First-principles data

Crystal & Symmetry & System & Functional & Remark & Defect formation energy [eV] \\
\hline
Fr2KCdF6 & I4/m & neutral F vacancy (site 1 of 2), 30-atom cell, from the pure elements & PET-MAD-S 1.6 (machine-learned potential) & doubtful: a label or description may not fit the structure that was computed & -0.01 \\
SnGe6STe6 & Cm & neutral O interstitial defect, 42-atom cell, from the pure elements & PBEsol & - & -0.48 \\
Ca2LuSbO6 & R-3 & neutral Ca vacancy, 40-atom cell, from the pure elements & PBEsol & - & 9.01 \\
ScMn4Al8 & I4/mmm & neutral Mn vacancy, 26-atom cell, from the pure elements & TM & doubtful: it includes the strain energy of another functional's geometry & 2.09 \\
In3Ga4AlSb8 & Cm & neutral Al-on-Sb antisite (site 7 of 8), 48-atom cell, from the pure elements & r²SCAN & - & 1.91 \\
VHf3TaS10 & P3m1 & neutral vanadium antisite on the Hf site (site 1 of 3), 45-atom cell, from the pure elements & r²SCAN & doubtful: it includes the strain energy of another functional's geometry & 2.50 \\
WSn3S5Se3 & Cm & neutral W-on-Se antisite (site 2 of 3), 24-atom cell, from the pure elements & PET-OMat-S (machine-learned potential) & - & 3.27 \\
Zn3Al2Zr3N8 & Cm & neutral Zr vacancy (site 2 of 2), 32-atom cell, from the pure elements & PBEsol & - & 9.65 \\
orthorhombic KNbO3 & - & neutral F interstitial defect, 30-atom cell, from the pure elements & LDA & doubtful: it includes the strain energy of another functional's geometry & 0.21 \\
ScCuZrSe4 & Imma & neutral O interstitial defect, 28-atom cell, from the pure elements & MACE-MPA-0 (machine-learned potential) & - & -1.44 \\
Pb8S5Se3 & Pm & neutral Se vacancy (site 3 of 3), 32-atom cell, from the pure elements & HSE06 & doubtful: it includes the strain energy of another functional's geometry & 2.35 \\
CaZn4Si3 & P4/mmm & neutral Ca self-interstitial, 32-atom cell, from the pure elements & PBEsol & - & 0.84 \\
BaPt2CuGa4 & R-3m & neutral Ba vacancy, 32-atom cell, from the pure elements & vdW-DF2 & doubtful: it includes the strain energy of another functional's geometry & 1.07 \\
ordered BaPt3Sn0.5Ge0.5 & C2/m & neutral Ba vacancy, 30-atom cell, from the pure elements & PBEsol & - & 4.54 \\
Rb2NaP & P63/mmc & neutral Na vacancy, 32-atom cell, from the pure elements & PBEsol & - & 1.17 \\
Ti6CuAl & P-6m2 & neutral Ti self-interstitial, 24-atom cell, from the pure elements & r²SCAN & - & 2.07 \\
CuAl7 & P1 & neutral Al vacancy (next to 11 Al and 1 Cu), 32-atom cell, Cu-rich & LDA & doubtful: it includes the strain energy of another functional's geometry & 0.57 \\
YGa6AlN8 & P-42m & neutral Al antisite on the Ga site (site 2 of 3), 32-atom cell, from the pure elements & mBEEF & doubtful: it includes the strain energy of another functional's geometry & -1.91 \\
TiMo7 & P4/mmm & neutral Ti-on-Mo antisite (site 4 of 4), 32-atom cell, Mo-rich & LDA & doubtful: it includes the strain energy of another functional's geometry & 0.41 \\
WPd6Zn & P4/mmm & neutral Zn vacancy, 32-atom cell, from the pure elements & PET-OMat-S (machine-learned potential) & - & 2.21 \\
FeCo7 & Fm-3m & neutral Fe antisite on the Co site (next to 12 Co), 32-atom cell, Fe-rich & LDA & doubtful: it includes the strain energy of another functional's geometry & 0.03 \\
InGa7P2As6 & P1 & neutral Ga-on-P antisite (site 2 of 2), 32-atom cell, from the pure elements & LDA & doubtful: it includes the strain energy of another functional's geometry & 1.77 \\
Ca2Cu4Zn3Al & P-4m2 & neutral Ca vacancy, 30-atom cell, from the pure elements & PET-OMat-S (machine-learned potential) & - & 2.79 \\
LaPdTl & P31m & neutral La antisite on the Pd site (9-fold site), 27-atom cell, from the pure elements & PBEsol & - & 2.79 \\